hexagonal NbB2 (applied [11-20]–[0001] shear of +3.6%) was studied in DFT-PBEsol, where its electronic DOS in a window of about ±0.2 eV centered on the Fermi energy equals 0.331 states/eV per atom, its mean Fermi speed equals 8.290 10⁵ m/s, its strain-induced change in total energy equals 8.913 meV/atom and its shear stress σs equals 8.613 GPa.
Within DFT (r2SCAN), TiAs in P63/mmc (uniaxial ε_[11-20] = +4.5%, ε⊥ = 0) is found to have an electronic DOS in a window of about ±0.2 eV centered on the Fermi energy of 0.512 states/eV per atom, a strain-induced change in total energy of 20.84 meV/atom and an applied uniaxial stress (σ > 0 for tension) of 8.242 GPa.
ScTiNi2 in P4/mmm was studied in rev-vdW-DF2+SOC, where its electronic DOS in a window of about ±0.2 eV centered on the Fermi energy equals 0.982 states/eV per atom.
Within DFT-PBEsol, VWRhNi in Pmmm (with the lattice vectors of VWRhPt) is found to have an electronic DOS in a window of about ±0.2 eV centered on the Fermi energy of 0.757 states/eV per atom, a mean Fermi speed of 4.061 10⁵ m/s and a maximum atom-resolved spin moment of 0.000 Bohr magnetons.
NbWAlCu in Pmm2 (with the lattice vectors of NbWIrCu) was studied in DFT-PBEsol, where its electronic DOS in a window of about ±0.2 eV centered on the Fermi energy equals 0.695 states/eV per atom, its mean Fermi speed equals 3.015 10⁵ m/s, its ħω_p (directional average) equals 4.221 eV and its direction-averaged resistivity scaling figure of merit (ρ0λ) equals 11.39 10⁻¹⁶ Ω m².
Within r2SCAN+D3(BJ), MgCd5 in P-62m is found to have an electronic DOS in a window of about ±0.2 eV centered on the Fermi energy of 0.237 states/eV per atom.
Within vdW-DF3-opt2, InBPSb in R3m is found to have an electronic DOS in a window of about ±0.2 eV centered on the Fermi energy of 0.237 states/eV per atom.
Ca2PtAuP2 in P-6m2 ((001)-plane biaxial strain: +4.5%, cell clamped out of plane) was studied in DFT (r2SCAN), where its electronic DOS in a window of about ±0.2 eV centered on the Fermi energy equals 0.258 states/eV per atom, its strain-induced change in total energy equals 42.22 meV/atom and its mean in-plane normal stress in the tension-positive convention equals 6.672 GPa.